First-principles data

At the r2SCAN level, a RuAl/InAlAs2 (110) Schottky junction shows an interface energy per unit area of 1.08 J m⁻².
According to r2SCAN, an AuGa2/GaN (0001) Schottky junction has an interface energy per unit area of 1.21 J m⁻².
At the r2SCAN level, a Rh/GaN (10-10) Schottky junction shows an interface energy per unit area of 2.09 J m⁻².
According to r2SCAN, a Hf2Au/CdS (10-10) Schottky junction has an interface energy per unit area of -0.67 J m⁻².
According to r2SCAN, a Sc2Pt/SiGe (110) Schottky junction has an interface energy per unit area of 0.00 J m⁻².
According to r2SCAN, YSi on GaN(0001) has an interface energy per unit area of 0.80 J m⁻².
According to r2SCAN, a GdSi/Si (100) Schottky junction, with interfacial P has an interface energy per unit area of 0.61 J m⁻².
According to r2SCAN, a ScNi2/AlAs (001) Schottky junction has an interface energy per unit area of 0.40 J m⁻².
At the r2SCAN level, YPt2 on CdTe(001) shows an interface energy per unit area of 0.52 J m⁻².
According to r2SCAN, a Rh2P/GaN (10-10) Schottky junction has an interface energy per unit area of 1.98 J m⁻².
According to r2SCAN, Sr on AlSb(110) has an interface energy per unit area of -1.79 J m⁻².
According to r2SCAN, Ti2Ga on Ge(110) has an interface energy per unit area of 0.44 J m⁻².